Simulation summary

bare Cu2O(111), Cl atom (bonded to Cu of the surface) of the adsorbed product of the step HfCl4 → HfCl3* + Cl*, coverage 0.81 per nm² by PBEsol ΔSCF on r²SCAN+rVV10 geometries (remark: not checked against measurements; another termination may be more stable; the surface is metastable, as it has a lower form; the product may have lower forms; less sure, as electrons probably drifted into a level that the hole pulls down) → Cl 2p3/2 binding energy minus that of Cl bonded to Hf in gaseous HfCl4 -3.57 eV
Ir(111), with a quarter layer of O in fcc hollows (2×2), Cl atom (in Cl2Si; bonded to Si, and to Ir of the surface) of reacted SiHCl3 (split into Cl2Si (on Ir and O), H (on O) and Cl (on Ir)), coverage 0.98 per nm² by PBEsol ΔSCF on r²SCAN+rVV10 geometries (remark: not checked against measurements; other products may be lower) → Cl 2p3/2 core-electron binding energy shift (ΔCEBE) relative to Cl bound to Si in an isolated SiHCl3 molecule once the adsorbate-free substrate's work function is added -1.89 eV
bare Cu(111), Cl atom (bonded to Si; one of 2 alike) of intact adsorbed SiH2Cl2, coverage 1.14 per nm² by PBEsol ΔSCF on r²SCAN+rVV10 geometries (remark: not checked against measurements) → Cl 2p3/2 core-electron binding energy shift (ΔCEBE) relative to Cl bound to Si in an isolated SiH2Cl2 molecule once the adsorbate-free substrate's work function is added -2.35 eV
pristine cobalt (0001) substrate, Cl atom (bonded to Mo, and to 3 Co of the surface; one of 2 alike) of intact adsorbed MoCl5, surface coverage 1.19 nm⁻² by PBEsol ΔSCF on r²SCAN+rVV10 geometries (remark: not checked against measurements; at best metastable, as a reacted form is lower) → Cl 2p3/2 core-electron binding energy shift (ΔCEBE) relative to Cl bound to H in an isolated HCl molecule once the adsorbate-free substrate's work function is added -3.26 eV
amorphous InGaZnO4 with 6.9 OH per nm², Cl atom (in ClMoO2; bonded to Mo) of reacted MoO2Cl2 (split into ClMoO2 (on O) and Cl (on Ga)), coverage 0.86 per nm² by PBEsol ΔSCF on r²SCAN+rVV10 geometries (remark: not checked against measurements; one small patch, and a learned potential made the glass; the surface is metastable, as it has a lower form; other products may be lower) → Cl 2p3/2 binding energy minus that of Cl bonded to Mo in gaseous MoO2Cl2 -2.14 eV
bare CoSi2(111) slab whose topmost trilayer is Si–Co–Si, Cl atom (in Cl3Ta; bonded to Ta, and to Co and Si of the surface) of reacted TaCl5 (split into Cl3Ta (on Co and Si), Cl (on Si) and Cl (on Co and Si)), surface coverage 0.91 nm⁻² by r²SCAN ΔSCF on r²SCAN+rVV10 geometries (remark: not checked against measurements; other products may be lower) → Cl 2p3/2 CLS w.r.t. site-averaged Ta-bound Cl in TaCl5(g) (adsorbate-free surface WF added) -1.31 eV, initial-state part of the Cl 2p3/2 shift (relative to Cl bonded to Ta in gaseous TaCl5, the mean over its unlike such atoms, after adding the adsorbate-free surface's work function) 1.33 eV, final-state (screening) part of the Cl 2p3/2 shift (relative to Cl bonded to Ta in gaseous TaCl5, the mean over its unlike such atoms, after adding the adsorbate-free surface's work function) -2.64 eV
clean RuAl(110) slab, Cl atom (bonded to W, and to Al and Ru of the surface) of intact adsorbed WOCl4, surface coverage 1.00 nm⁻² by PBEsol ΔSCF on r²SCAN+rVV10 geometries (remark: not checked against measurements; at best metastable, as a reacted form is lower) → Cl 2p3/2 core-electron binding energy shift (ΔCEBE) relative to Cl bound to W in an isolated WOCl4 molecule once the adsorbate-free substrate's work function is added -2.58 eV
unpassivated silicon (100) in the p(2×2) tilted-dimer structure, Cl atom (bonded to Si of the surface) of reacted SiH3Cl (split into SiH3 (on Si) and Cl (on Si)), surface coverage 0.85 nm⁻² by HSE06 ΔSCF on r²SCAN+rVV10 geometries (remark: not checked against measurements; other products may be lower) → Cl 2p3/2 binding energy minus that of Cl bonded to Si in gaseous SiH3Cl -2.27 eV